Computed values

At the the study of a defect (r2SCAN, against HSE06's band edges) level, an interstitial H atom in Mg4O7Zn3 (space group P6_3, #173) shows a defect formation enthalpy at mid-gap E_F under the growth conditions most favourable to the defect of 0.70 eV.
At the DFT-r2SCAN level, the (001) surface of RbTaTeO6 (space group Imma) (remark: may be polar) shows a surface energy γ of 1.21 J m⁻².
At the r2SCAN+rVV10 level, CuCoTe2 (space group P-3m1) shows a formation energy of -0.04 eV per atom.
According to DFT-r2SCAN, BBeIr2Sr (space group P4/mmm, #123) has an incompressibility of 97 GPa.
According to DFT-r2SCAN, the (010) surface of YPd5In (space group Cmmm) has a surface energy γ of 0.94 J m⁻².
At the DFT-r2SCAN level, ditungsten trinitride (space group P-31m, #162) shows a formation energy of -0.16 eV per atom.
At the DFT-r2SCAN level, TaSb3O8 (space group Pc) shows a calculated E_gap of 2.78 eV.
According to DFT-HSE06, BaGeLi2Mg2Te2 (space group R-3m, #166) has a calculated minimum direct band gap of 1.42 eV and a calculated band gap including spin-orbit coupling of 0.80 eV.
At the DFT-HSE06 level, Cs2BaTe2 (space group P-3m1) shows a calculated minimum direct band gap of 2.98 eV and a calculated band gap including spin-orbit coupling of 2.60 eV.
According to DFT-r2SCAN, the (111) surface of Be2WMoN4 (space group Pmn21) (remark: may be polar) has a surface energy γ of 2.67 J m⁻².
According to r2SCAN+rVV10, Lu2O2Se (space group P63/mmc) has an incompressibility of 132 GPa.
According to r2SCAN+D4, (C16H17ONTe)(C16H17O2N) (space group P1, #1) has a shear modulus of 3 GPa and a Young's modulus of 8 GPa.
At the HSE06 with spin-orbit coupling level, LiBiS2 (space group I41/amd) shows a calculated E_gap of 0.14 eV.
At the DFT-r2SCAN level, the (51-1) surface of PtIn (space group C2/m) shows a surface energy γ of 1.11 J m⁻².
According to DFT-HSE06, Ba16Hf15O48Te (space group R3m, #160) has a calculated E_gap of 3.43 eV.
According to DFT-r2SCAN, Au3Hf4Na5O12 (space group C2/m, #12) has a formation energy of -2.49 eV per atom.